First-principles data

Q: What does B3LYP-D4/C-PCM give for the first transition state in the aqueous cleavage of the Ta-O bond of TaO(OH)2-OTaO(OH)2 (a cluster model of Ta2O5) by F⁻ (1 further explicit water, etchant at 1 mol/L, a path on which the metal first binds the new group; at this point: Ta-F forms)?
A: The r(Ta–O_leaving) is 1.896 angstrom, the imaginary frequency magnitude is 84 cm-1, the r(Ta–F, forming) is 3.119 angstrom and the angle of the bond being formed to the leaving-group bond is 78 °.